First-principles data

Formula & Space group & Functional & Result \\
\hline
intermetallic PtZnCo$_{7}$ & Imm2, orthorhombic & PET-OMat-S (machine-learned potential) & Hill-averaged shear modulus G$_{H}$ 79.95 GPa; isotropic Young's modulus in the Voigt–Reuss–Hill (VRH) scheme 207.4 GPa; Γ-point frequency of the computational cell's topmost phonon branch 258.6 cm-1; enthalpy of mixing ΔH$_{mix}$ from the I4/mmm end members PtZn$_{8}$ and PtCo$_{8}$ 5.408 meV per atom; polycrystalline Poisson's ratio ν (Hill average) 0.297; longitudinal sound speed in the polycrystalline material 5.128 km s⁻¹ \\
Sr4Ca4Si3Ge & I4mm & SevenNet-l3i5 (machine-learned potential) & Hill-averaged shear modulus G$_{H}$ 15.57 GPa; isotropic Young's modulus in the Voigt–Reuss–Hill (VRH) scheme 40.33 GPa; Γ-point frequency of the computational cell's topmost phonon branch 233.3 cm-1; enthalpy of mixing ΔH$_{mix}$ from the P4/nmm end members SrCaGe and SrCaSi 0.739 meV per atom; polycrystalline Poisson's ratio ν (Hill average) 0.295; longitudinal sound speed in the polycrystalline material 4.286 km s⁻¹ \\
intermetallic Hf$_{5}$TiCo$_{4}$Li$_{6}$ & Amm2, orthorhombic & MACE-MPA-0 (machine-learned potential) & Hill-averaged shear modulus G$_{H}$ 28.62 GPa; isotropic Young's modulus in the Voigt–Reuss–Hill (VRH) scheme 76.33 GPa; Γ-point frequency of the computational cell's topmost phonon branch 432.4 cm-1; enthalpy of mixing ΔH$_{mix}$ from the P$\bar{6}$2m end members Hf$_{3}$Co$_{2}$Li$_{3}$ and Ti$_{3}$Co$_{2}$Li$_{3}$ 3.150 meV per atom; polycrystalline Poisson's ratio ν (Hill average) 0.333; longitudinal sound speed in the polycrystalline material 3.883 km s⁻¹ \\
YNi4ZnSn2 & R-3m & SevenNet-0 (machine-learned potential) & Hill-averaged shear modulus G$_{H}$ 17.71 GPa; isotropic Young's modulus in the Voigt–Reuss–Hill (VRH) scheme 49.96 GPa; elastic modulus C$_{11}$ 157.9 GPa; elastic modulus C$_{12}$ 111.8 GPa; elastic modulus C$_{13}$ 64.41 GPa; elastic modulus C$_{33}$ 98.37 GPa \\
intermetallic PdCu$_{4}$ & C2/m, monoclinic & PET-OMat-S (machine-learned potential) & Hill-averaged shear modulus G$_{H}$ 46.98 GPa; isotropic Young's modulus in the Voigt–Reuss–Hill (VRH) scheme 127.5 GPa; elastic modulus C$_{11}$ 201.4 GPa; elastic modulus C$_{12}$ 113.7 GPa; elastic modulus C$_{13}$ 132.8 GPa; elastic modulus C$_{33}$ 180.5 GPa \\
I4 O1 S3 Zr2 & P1, triclinic & SevenNet-l3i5+D3(BJ) (machine-learned potential) & Hill-averaged shear modulus G$_{H}$ 7.89 GPa; isotropic Young's modulus in the Voigt–Reuss–Hill (VRH) scheme 20.63 GPa; Γ-point frequency of the computational cell's topmost phonon branch 584.4 cm-1; enthalpy of mixing ΔH$_{mix}$ from the P$\bar{1}$ end members ZrS$_{2}$I$_{2}$ and ZrO$_{2}$I$_{2}$ -42.28 meV per atom; polycrystalline Poisson's ratio ν (Hill average) 0.307 \\
Cu21 Ge2 Si1 & Immm, orthorhombic & PET-MAD-S 1.6 (machine-learned potential) & Hill-averaged shear modulus G$_{H}$ 50.39 GPa; isotropic Young's modulus in the Voigt–Reuss–Hill (VRH) scheme 134.1 GPa; Γ-point frequency of the computational cell's topmost phonon branch 272.0 cm-1; enthalpy of mixing ΔH$_{mix}$ from the Fm$\bar{3}$m end members Cu$_{7}$Si and Cu$_{7}$Ge -0.485 meV per atom; polycrystalline Poisson's ratio ν (Hill average) 0.331; longitudinal sound speed in the polycrystalline material 4.748 km s⁻¹ \\
TiAgIn & C2/m & PET-OMat-S (machine-learned potential) & Hill-averaged shear modulus G$_{H}$ 32.73 GPa; isotropic Young's modulus in the Voigt–Reuss–Hill (VRH) scheme 87.14 GPa; polycrystalline Poisson's ratio ν (Hill average) 0.331; longitudinal sound speed in the polycrystalline material 4.057 km s⁻¹; v$_{t}$ (polycrystal) 2.038 km s⁻¹; θ$_{D}$ from elastic constants 255.0 K \\
Ag3Al7 & C2/m & PET-OMAD-S (machine-learned potential) & Hill-averaged shear modulus G$_{H}$ 26.49 GPa; isotropic Young's modulus in the Voigt–Reuss–Hill (VRH) scheme 72.41 GPa; polycrystalline Poisson's ratio ν (Hill average) 0.367; longitudinal sound speed in the polycrystalline material 4.897 km s⁻¹; v$_{t}$ (polycrystal) 2.248 km s⁻¹; θ$_{D}$ from elastic constants 297.8 K \\
cesium mercury tin sulfide (Cs$_{2}$Hg$_{3}$Sn$_{2}$S$_{8}$) & P$\bar{1}$, triclinic & DFT (PBEsol) & Hill-averaged shear modulus G$_{H}$ 7.76 GPa; isotropic Young's modulus in the Voigt–Reuss–Hill (VRH) scheme 20.09 GPa; polycrystalline Poisson's ratio ν (Hill average) 0.295; longitudinal sound speed in the polycrystalline material 2.264 km s⁻¹; v$_{t}$ (polycrystal) 1.221 km s⁻¹; θ$_{D}$ from elastic constants 132.1 K \\
intermetallic TaNb$_{3}$Ni$_{4}$Pt$_{4}$ & Pmm2, orthorhombic & SevenNet-l3i5 (machine-learned potential) & Hill-averaged shear modulus G$_{H}$ 29.49 GPa; isotropic Young's modulus in the Voigt–Reuss–Hill (VRH) scheme 83.67 GPa; Γ-point frequency of the computational cell's topmost phonon branch 242.5 cm-1; polycrystalline Poisson's ratio ν (Hill average) 0.418; longitudinal sound speed in the polycrystalline material 3.923 km s⁻¹; v$_{t}$ (polycrystal) 1.469 km s⁻¹ \\
scandium copper silver selenide (Sc$_{3}$Cu$_{2}$AgSe$_{6}$) & P$\bar{3}$1m, trigonal & DFT (PBEsol) & Hill-averaged shear modulus G$_{H}$ 30.19 GPa; isotropic Young's modulus in the Voigt–Reuss–Hill (VRH) scheme 80.76 GPa; Γ-point frequency of the computational cell's topmost phonon branch 271.2 cm-1; polycrystalline Poisson's ratio ν (Hill average) 0.337; longitudinal sound speed in the polycrystalline material 4.510 km s⁻¹; v$_{t}$ (polycrystal) 2.235 km s⁻¹ \\
Ba3SrSe3Te & Pmmm & MACE-MPA-0 (machine-learned potential) & Hill-averaged shear modulus G$_{H}$ 22.90 GPa; isotropic Young's modulus in the Voigt–Reuss–Hill (VRH) scheme 57.32 GPa; Γ-point frequency of the computational cell's topmost phonon branch 129.3 cm-1; enthalpy of mixing ΔH$_{mix}$ from the Pmmm end members Ba$_{4}$Se$_{3}$Te and Sr$_{4}$Se$_{3}$Te 11.38 meV per atom; polycrystalline Poisson's ratio ν (Hill average) 0.252; longitudinal sound speed in the polycrystalline material 3.796 km s⁻¹ \\
S1 Se1 Y1 & P1, triclinic & SevenNet-0+D3(BJ) (machine-learned potential) & Hill-averaged shear modulus G$_{H}$ 18.53 GPa; isotropic Young's modulus in the Voigt–Reuss–Hill (VRH) scheme 50.63 GPa; enthalpy of mixing ΔH$_{mix}$ from the C2/m end members YS$_{2}$ and YSe$_{2}$ 14.47 meV per atom; polycrystalline Poisson's ratio ν (Hill average) 0.366; longitudinal sound speed in the polycrystalline material 4.389 km s⁻¹; v$_{t}$ (polycrystal) 2.019 km s⁻¹ \\
indium gallium aluminum phosphide (InGa$_{2}$Al$_{2}$P$_{5}$) & Cm, monoclinic & MACE-MPA-0 (machine-learned potential) & Hill-averaged shear modulus G$_{H}$ 40.60 GPa; isotropic Young's modulus in the Voigt–Reuss–Hill (VRH) scheme 105.0 GPa; polycrystalline Poisson's ratio ν (Hill average) 0.294; Vickers hardness (empirical model) 6.130 GPa; longitudinal sound speed in the polycrystalline material 6.292 km s⁻¹; v$_{t}$ (polycrystal) 3.401 km s⁻¹ \\
Cl4 Cu6 S3 Se1 & R3, rhombohedral & MACE-MPA-0 (machine-learned potential) & Hill-averaged shear modulus G$_{H}$ 9.64 GPa; isotropic Young's modulus in the Voigt–Reuss–Hill (VRH) scheme 26.87 GPa; Γ-point frequency of the computational cell's topmost phonon branch 336.5 cm-1; enthalpy of mixing ΔH$_{mix}$ from the I213 end members Cu$_{3}$Se$_{2}$Cl$_{2}$ and Cu$_{3}$S$_{2}$Cl$_{2}$ 2.281 meV per atom; polycrystalline Poisson's ratio ν (Hill average) 0.394; longitudinal sound speed in the polycrystalline material 3.801 km s⁻¹ \\
mercury zinc telluride (Hg$_{2}$Zn$_{3}$Te$_{5}$) & Cm, monoclinic & Stillinger-Weber (force field) & Hill-averaged shear modulus G$_{H}$ 17.66 GPa; isotropic Young's modulus in the Voigt–Reuss–Hill (VRH) scheme 47.25 GPa; polycrystalline Poisson's ratio ν (Hill average) 0.338; longitudinal sound speed in the polycrystalline material 3.266 km s⁻¹; v$_{t}$ (polycrystal) 1.618 km s⁻¹; θ$_{D}$ from elastic constants 173.2 K \\
lithium silver aluminum selenide (LiAgAl$_{2}$Se$_{4}$) & I$\bar{4}$, tetragonal & PET-OMAD-S (machine-learned potential) & Hill-averaged shear modulus G$_{H}$ 17.53 GPa; isotropic Young's modulus in the Voigt–Reuss–Hill (VRH) scheme 46.78 GPa; elastic modulus C$_{11}$ 64.23 GPa; elastic modulus C$_{12}$ 38.19 GPa; elastic modulus C$_{13}$ 40.18 GPa; elastic modulus C$_{33}$ 58.96 GPa \\
nickel gold tin antimonide (NiAuSnSb) & P3m1, trigonal & MACE-MPA-0 (machine-learned potential) & Hill-averaged shear modulus G$_{H}$ 31.25 GPa; isotropic Young's modulus in the Voigt–Reuss–Hill (VRH) scheme 83.82 GPa; elastic modulus C$_{11}$ 127.3 GPa; elastic modulus C$_{12}$ 75.28 GPa; elastic modulus C$_{13}$ 58.08 GPa; elastic modulus C$_{33}$ 153.8 GPa \\
intermetallic Pt$_{4}$NiCo$_{5}$ & Cmmm, orthorhombic & PET-OMat-S (machine-learned potential) & Hill-averaged shear modulus G$_{H}$ 98.61 GPa; isotropic Young's modulus in the Voigt–Reuss–Hill (VRH) scheme 243.8 GPa; Γ-point frequency of the computational cell's topmost phonon branch 232.9 cm-1; polycrystalline Poisson's ratio ν (Hill average) 0.236; longitudinal sound speed in the polycrystalline material 4.429 km s⁻¹; v$_{t}$ (polycrystal) 2.603 km s⁻¹ \\
aluminum gallium oxide (AlGaO$_{2}$) & Imm2, orthorhombic & r2SCAN meta-GGA & Hill-averaged shear modulus G$_{H}$ 49.47 GPa; isotropic Young's modulus in the Voigt–Reuss–Hill (VRH) scheme 129.9 GPa; polycrystalline Poisson's ratio ν (Hill average) 0.313; longitudinal sound speed in the polycrystalline material 6.666 km s⁻¹; v$_{t}$ (polycrystal) 3.480 km s⁻¹; θ$_{D}$ from elastic constants 492.0 K \\
Ge1 O8 Sc4 & C2/m, monoclinic & rigid-ion Morse (force field) & Hill-averaged shear modulus G$_{H}$ 57.80 GPa; isotropic Young's modulus in the Voigt–Reuss–Hill (VRH) scheme 151.4 GPa; polycrystalline Poisson's ratio ν (Hill average) 0.310; longitudinal sound speed in the polycrystalline material 7.484 km s⁻¹; v$_{t}$ (polycrystal) 3.927 km s⁻¹; θ$_{D}$ from elastic constants 556.6 K \\
As3 Cd2 P1 Sn2 & C2, monoclinic & DFT (PBEsol) & Hill-averaged shear modulus G$_{H}$ 24.75 GPa; isotropic Young's modulus in the Voigt–Reuss–Hill (VRH) scheme 64.88 GPa; polycrystalline Poisson's ratio ν (Hill average) 0.311; longitudinal sound speed in the polycrystalline material 4.060 km s⁻¹; v$_{t}$ (polycrystal) 2.127 km s⁻¹; θ$_{D}$ from elastic constants 235.4 K \\
intermetallic Mg$_{6}$Pt$_{8}$ZnCd & Cmmm, orthorhombic & MACE-MPA-0 (machine-learned potential) & Hill-averaged shear modulus G$_{H}$ 58.29 GPa; isotropic Young's modulus in the Voigt–Reuss–Hill (VRH) scheme 152.4 GPa; Γ-point frequency of the computational cell's topmost phonon branch 318.9 cm-1; enthalpy of mixing ΔH$_{mix}$ from the I4/mmm end members Mg$_{3}$Pt$_{4}$Zn and Mg$_{3}$Pt$_{4}$Cd 4.825 meV per atom; polycrystalline Poisson's ratio ν (Hill average) 0.307; longitudinal sound speed in the polycrystalline material 4.128 km s⁻¹ \\
Br1 Sb1 Se1 & P3m1, trigonal & HSE06+D3 & Hill-averaged shear modulus G$_{H}$ 10.74 GPa; isotropic Young's modulus in the Voigt–Reuss–Hill (VRH) scheme 27.26 GPa; elastic modulus C$_{11}$ 60.76 GPa; elastic modulus C$_{12}$ 20.03 GPa; elastic modulus C$_{13}$ 7.48 GPa; elastic modulus C$_{33}$ 18.75 GPa \\
intermetallic Co$_{2}$PdNi$_{6}$ & C2/m, monoclinic & EAM (force field) & Hill-averaged shear modulus G$_{H}$ 69.09 GPa; isotropic Young's modulus in the Voigt–Reuss–Hill (VRH) scheme 183.0 GPa; polycrystalline Poisson's ratio ν (Hill average) 0.325; longitudinal sound speed in the polycrystalline material 5.351 km s⁻¹; v$_{t}$ (polycrystal) 2.728 km s⁻¹; θ$_{D}$ from elastic constants 403.7 K \\
barium palladium indium germanide (BaPd$_{2}$InGe) & P4/nmm, tetragonal & PET-OMAD-S (machine-learned potential) & Hill-averaged shear modulus G$_{H}$ 21.33 GPa; isotropic Young's modulus in the Voigt–Reuss–Hill (VRH) scheme 58.62 GPa; elastic modulus C$_{11}$ 110.3 GPa; elastic modulus C$_{12}$ 49.74 GPa; elastic modulus C$_{13}$ 69.13 GPa; elastic modulus C$_{33}$ 105.5 GPa \\
intermetallic Pd$_{2}$Cu$_{7}$AlSn$_{2}$ & Imm2, orthorhombic & PET-OMat-S (machine-learned potential) & Hill-averaged shear modulus G$_{H}$ 30.05 GPa; isotropic Young's modulus in the Voigt–Reuss–Hill (VRH) scheme 83.18 GPa; Γ-point frequency of the computational cell's topmost phonon branch 274.3 cm-1; enthalpy of mixing ΔH$_{mix}$ from the Imm2 end members Pd$_{2}$Cu$_{7}$Sn$_{3}$ and Pd$_{2}$Cu$_{7}$Al$_{3}$ 0.944 meV per atom; polycrystalline Poisson's ratio ν (Hill average) 0.384; longitudinal sound speed in the polycrystalline material 4.231 km s⁻¹ \\
gold tin bismuth antimonide (Au$_{3}$Sn$_{3}$Bi$_{2}$Sb) & P1, triclinic & MACE-MPA-0 (machine-learned potential) & Hill-averaged shear modulus G$_{H}$ 8.54 GPa; isotropic Young's modulus in the Voigt–Reuss–Hill (VRH) scheme 24.19 GPa; Γ-point frequency of the computational cell's topmost phonon branch 136.8 cm-1; enthalpy of mixing ΔH$_{mix}$ from the R3 end members AuSnSb and AuSnBi 0.626 meV per atom; polycrystalline Poisson's ratio ν (Hill average) 0.416; longitudinal sound speed in the polycrystalline material 2.427 km s⁻¹ \\
Ti3Ir2Pd & P4/mmm & PET-OMat-S (machine-learned potential) & Hill-averaged shear modulus G$_{H}$ 61.53 GPa; isotropic Young's modulus in the Voigt–Reuss–Hill (VRH) scheme 166.5 GPa; elastic modulus C$_{11}$ 283.9 GPa; elastic modulus C$_{12}$ 126.3 GPa; elastic modulus C$_{13}$ 156.7 GPa; elastic modulus C$_{33}$ 249.7 GPa \\
intermetallic Mo$_{2}$WPt$_{12}$ & I4/m, tetragonal & PET-MAD-S 1.6 (machine-learned potential) & Hill-averaged shear modulus G$_{H}$ 108.8 GPa; isotropic Young's modulus in the Voigt–Reuss–Hill (VRH) scheme 285.0 GPa; elastic modulus C$_{11}$ 372.8 GPa; elastic modulus C$_{12}$ 175.6 GPa; elastic modulus C$_{13}$ 199.1 GPa; elastic modulus C$_{33}$ 353.8 GPa \\
intermetallic NbW$_{4}$Mo$_{2}$ & Fmm2, orthorhombic & PET-OMAD-S (machine-learned potential) & Hill-averaged shear modulus G$_{H}$ 99.71 GPa; isotropic Young's modulus in the Voigt–Reuss–Hill (VRH) scheme 265.4 GPa; polycrystalline Poisson's ratio ν (Hill average) 0.331; longitudinal sound speed in the polycrystalline material 5.076 km s⁻¹; v$_{t}$ (polycrystal) 2.554 km s⁻¹; θ$_{D}$ from elastic constants 339.6 K \\